DFT results

- WP in I41md, no. 109, (110) surface plane, 4.5 Å film: PBEsol density of states within about 0.2 eV of the Fermi level 0.618 states/eV per atom